Simulation summary

## BaNiC2O6 in R-3, No. 148
r²SCAN+U results
2p orbital population per O atom (occupied states): 4.9
oxygen 2p band centre (filled states only, valence band top at zero): -3.33 eV

## TcHgO4F in C2/m, No. 12
r²SCAN+rVV10 results
2p orbital population per F atom (occupied states): 5.7
fluorine 2p band centre (filled states only, valence band top at zero): -1.94 eV

## GaRhFeTa in F-43m, No. 216
DFT-r2SCAN results
4s orbital population per Ga atom (occupied states): 1.1
occupied Ga 4s band centre relative to EF: -7.83 eV
4p orbital population per Ga atom (occupied states): 2.6
occupied Ga 4p band centre relative to EF: -3.85 eV

## CsV2O4(IO3)3 in Ima2
DFT-r2SCAN results
2p orbital population per O atom (occupied states): 4.8
oxygen 2p band centre (filled states only, valence band top at zero): -2.59 eV

## CuNi8Y3 in R3m, No. 160
DFT-r2SCAN results
4d orbital population per Y atom (occupied states): 2.4
occupied Y 4d band centre relative to EF: -2.62 eV
3d orbital population per Ni atom (occupied states): 8.9
occupied Ni 3d band centre relative to EF: -1.82 eV
3d orbital population per Cu atom (occupied states): 9.7
occupied Cu 3d band centre relative to EF: -2.63 eV

## Rh8Y3Sr in R3m, No. 160
DFT-r2SCAN results
4d orbital population per Y atom (occupied states): 2.0
occupied Y 4d band centre relative to EF: -2.47 eV
4d orbital population per Rh atom (occupied states): 8.3
occupied Rh 4d band centre relative to EF: -2.41 eV

## C5H8N2O2 in Pnma, No. 62
r²SCAN+rVV10 results
2p orbital population per C atom (occupied states): 2.7
carbon 2p band centre (filled states only, valence band top at zero): -5.16 eV
1s orbital population per H atom (occupied states): 0.6
hydrogen 1s band centre (filled states only, valence band top at zero): -5.99 eV
2p orbital population per O atom (occupied states): 4.9
oxygen 2p band centre (filled states only, valence band top at zero): -3.49 eV

## Sc(NH3)Cl3 in P-1
r²SCAN+rVV10 results
3d orbital population per Sc atom (occupied states): 1.3
scandium 3d band centre (filled states only, valence band top at zero): -1.84 eV
2p orbital population per N atom (occupied states): 4.3
nitrogen 2p band centre (filled states only, valence band top at zero): -4.30 eV
1s orbital population per H atom (occupied states): 0.4
hydrogen 1s band centre (filled states only, valence band top at zero): -5.60 eV

## La5Mg in P-62m
DFT-r2SCAN results
5d orbital population per La atom (occupied states): 2.4
occupied La 5d band centre relative to EF: -0.93 eV
4f orbital population per La atom (occupied states): 0.1
occupied La 4f band centre relative to EF: -0.57 eV

## AlAuFe2 in P4mm, No. 99
DFT-r2SCAN results
3d orbital population per Fe atom (occupied states): 6.8
occupied Fe 3d band centre relative to EF: -2.60 eV
5d orbital population per Au atom (occupied states): 9.6
occupied Au 5d band centre relative to EF: -5.71 eV
3p orbital population per Al atom (occupied states): 2.5
occupied Al 3p band centre relative to EF: -4.42 eV

## SrCo2C2 in I4/mmm
DFT-r2SCAN results
3d orbital population per Co atom (occupied states): 7.7
occupied Co 3d band centre relative to EF: -2.84 eV
2p orbital population per C atom (occupied states): 3.5
occupied C 2p band centre relative to EF: -4.51 eV

## ZrLa4N5 in I4, No. 79
DFT-r2SCAN results
5d orbital population per La atom (occupied states): 1.5
occupied La 5d band centre relative to EF: -2.92 eV
4f orbital population per La atom (occupied states): 0.2
occupied La 4f band centre relative to EF: -2.51 eV
4d orbital population per Zr atom (occupied states): 2.1
occupied Zr 4d band centre relative to EF: -3.32 eV

## Ba2SrPbSe4 in P2/m
r²SCAN+rVV10 results
5p orbital population per Ba atom (occupied states): 6.0
barium 5p band centre (filled states only, valence band top at zero): -12.17 eV
6s orbital population per Pb atom (occupied states): 2.0
lead 6s band centre (filled states only, valence band top at zero): -6.69 eV
6p orbital population per Pb atom (occupied states): 1.6
4p orbital population per Se atom (occupied states): 5.3

## CsBr4Cl in I4_1/amd, No. 141
r²SCAN+rVV10 results
5p orbital population per Cs atom (occupied states): 6.0
cesium 5p band centre (filled states only, valence band top at zero): -7.31 eV
4p orbital population per Br atom (occupied states): 5.1
bromine 4p band centre (filled states only, valence band top at zero): -2.00 eV
3p orbital population per Cl atom (occupied states): 5.3
chlorine 3p band centre (filled states only, valence band top at zero): -1.62 eV

## Al4Pt2Rh in R-3m, No. 166
DFT-r2SCAN results
4d orbital population per Rh atom (occupied states): 8.5
occupied Rh 4d band centre relative to EF: -3.35 eV
5d orbital population per Pt atom (occupied states): 9.0
occupied Pt 5d band centre relative to EF: -4.76 eV
3p orbital population per Al atom (occupied states): 2.1
occupied Al 3p band centre relative to EF: -4.58 eV

## Tl3(CO3)F in P63/m
DFT-r2SCAN results
6s orbital population per Tl atom (occupied states): 1.8
thallium 6s band centre (filled states only, valence band top at zero): -2.80 eV
6p orbital population per Tl atom (occupied states): 0.6
thallium 6p band centre (filled states only, valence band top at zero): -3.12 eV
2p orbital population per C atom (occupied states): 1.4
carbon 2p band centre (filled states only, valence band top at zero): -5.75 eV

## C14H8CuF4N4O4 in P-1, No. 2
r²SCAN+rVV10 results
3d orbital population per Cu atom (occupied states): 9.3
copper 3d band centre (filled states only, valence band top at zero): -2.19 eV
2p orbital population per C atom (occupied states): 2.4
carbon 2p band centre (filled states only, valence band top at zero): -5.72 eV
2p orbital population per O atom (occupied states): 4.7
oxygen 2p band centre (filled states only, valence band top at zero): -3.85 eV

## C14H8CuN8 in Cc, No. 9
r²SCAN+rVV10 results
1s orbital population per H atom (occupied states): 0.7
hydrogen 1s band centre (filled states only, valence band top at zero): -6.13 eV

## Ti3Cr3Fe2Li4O16 in P1, No. 1
r²SCAN+U results
2p orbital population per O atom (occupied states): 5.0
oxygen 2p band centre (filled states only, valence band top at zero): -3.33 eV

## TlLiTeS3 in Cmcm, No. 63
DFT-r2SCAN results
3p orbital population per S atom (occupied states): 4.7
occupied S 3p band centre relative to EF: -2.38 eV

## Cr3WV in Cmcm, No. 63
DFT-r2SCAN results
3d orbital population per V atom (occupied states): 3.8
occupied V 3d band centre relative to EF: -1.78 eV
5d orbital population per W atom (occupied states): 5.0
occupied W 5d band centre relative to EF: -2.67 eV
3d orbital population per Cr atom (occupied states): 5.1
occupied Cr 3d band centre relative to EF: -2.01 eV

## C3H3O2N4I in P-1
r²SCAN+rVV10 results
2p orbital population per N atom (occupied states): 2.7
nitrogen 2p band centre (filled states only, valence band top at zero): -5.27 eV
5p orbital population per I atom (occupied states): 4.7
iodine 5p band centre (filled states only, valence band top at zero): -1.63 eV

## IrAg3I2Cl6 in C2/m, No. 12
r²SCAN+rVV10 results
3p orbital population per Cl atom (occupied states): 5.4
occupied Cl 3p band centre relative to EF: -3.24 eV

## AgBa2Te4 in P-4m2, No. 115
r²SCAN+rVV10 results
4d orbital population per Ag atom (occupied states): 9.9
occupied Ag 4d band centre relative to EF: -3.98 eV
5p orbital population per Ba atom (occupied states): 6.0
occupied Ba 5p band centre relative to EF: -12.99 eV
5s orbital population per Te atom (occupied states): 1.9
occupied Te 5s band centre relative to EF: -10.50 eV

## GaPtScY in Amm2, No. 38
DFT-r2SCAN results
4d orbital population per Y atom (occupied states): 2.1
occupied Y 4d band centre relative to EF: -2.23 eV
3d orbital population per Sc atom (occupied states): 1.7
occupied Sc 3d band centre relative to EF: -1.89 eV
5d orbital population per Pt atom (occupied states): 9.0
occupied Pt 5d band centre relative to EF: -3.50 eV

## V2CoO6 in P2_1/c, No. 14
r²SCAN+U results
3d orbital population per Co atom (occupied states): 7.1
cobalt 3d band centre (filled states only, valence band top at zero): -2.49 eV
3d orbital population per V atom (occupied states): 2.8
vanadium 3d band centre (filled states only, valence band top at zero): -3.98 eV
2p orbital population per O atom (occupied states): 4.8
oxygen 2p band centre (filled states only, valence band top at zero): -3.24 eV

## Ga2Mg2Ca in I4/mmm, No. 139
DFT-r2SCAN results
4s orbital population per Ga atom (occupied states): 1.4
occupied Ga 4s band centre relative to EF: -6.25 eV
4p orbital population per Ga atom (occupied states): 3.3
occupied Ga 4p band centre relative to EF: -1.85 eV

## C17H8AgF3N2O3S in P-1
r²SCAN+rVV10 results
2p orbital population per F atom (occupied states): 5.1
fluorine 2p band centre (filled states only, valence band top at zero): -6.52 eV

## MgCuBi2Ba2F14 in C2/c, No. 15
r²SCAN+U results
3d orbital population per Cu atom (occupied states): 9.1
copper 3d band centre (filled states only, valence band top at zero): -2.75 eV
2p orbital population per F atom (occupied states): 5.7
fluorine 2p band centre (filled states only, valence band top at zero): -2.58 eV

## SrLaMn2O6 in Imm2
r²SCAN+U results
2p orbital population per O atom (occupied states): 5.0
occupied O 2p band centre relative to EF: -3.49 eV

## Ir3LaP2 in C2/m, No. 12
DFT-r2SCAN results
5d orbital population per La atom (occupied states): 2.3
occupied La 5d band centre relative to EF: -3.64 eV
4f orbital population per La atom (occupied states): 0.3
occupied La 4f band centre relative to EF: -2.34 eV
5d orbital population per Ir atom (occupied states): 7.9
occupied Ir 5d band centre relative to EF: -3.45 eV

## VRu2Rh8 in C2/m
DFT-r2SCAN results
3d orbital population per V atom (occupied states): 3.7
occupied V 3d band centre relative to EF: -2.32 eV
4d orbital population per Ru atom (occupied states): 7.1
occupied Ru 4d band centre relative to EF: -3.08 eV
4d orbital population per Rh atom (occupied states): 8.2
occupied Rh 4d band centre relative to EF: -3.17 eV